Task: estimate the PBEsol+D3(BJ) result for tetragonal InBa2O3Br [No. 129] (+2% biaxial strain in the (001) plane).
Answer: energy relative to the unstrained cell 7.710 meV/atom and mean in-plane stress, positive in tension 3.092 GPa

Task: estimate the PBEsol result for InGaO3 [R3c] (+1.5% biaxial strain in the (0001) plane, other dimensions held).
Answer: energy relative to the unstrained cell 7.195 meV/atom and mean in-plane stress, positive in tension 6.736 GPa

Task: estimate the LDA result for tetragonal ordered Ge0.25Si0.75 [No. 122] (+1.5% uniaxial strain along [100]).
Answer: energy relative to the unstrained cell 1.678 meV/atom and uniaxial stress, positive in tension 1.808 GPa

Task: estimate the LDA result for MgZn4SeTe4 [Imm2] (-1.2% uniaxial strain along [001]).
Answer: energy relative to the unstrained cell 0.516 meV/atom and uniaxial stress, positive in tension -0.494 GPa

Task: estimate the PBEsol result for tetragonal Al2CO [No. 115] (+2% biaxial strain in the (001) plane, other dimensions held).
Answer: energy relative to the unstrained cell 10.49 meV/atom and mean in-plane stress, positive in tension 7.494 GPa

Q: What does PBEsol give for 27R-SiC [R3m] (-3% uniaxial strain along [1-100])?
A: The energy relative to the unstrained cell is 13.85 meV/atom and the uniaxial stress, positive in tension is -14.33 GPa.

Q: What does PET-MAD-S 1.6 (machine-learned potential) give for monoclinic K4HClBr2 [No. 10] (+0.75% biaxial strain in the (001) plane)?
A: The energy relative to the unstrained cell is 0.284 meV/atom and the mean in-plane stress, positive in tension is 0.189 GPa.

Task: estimate the r2SCAN result for rhombohedral ZnHg3STe3 [No. 160] (+2.4% biaxial strain in the (11-20) plane).
Answer: energy relative to the unstrained cell 7.498 meV/atom and mean in-plane stress, positive in tension 1.612 GPa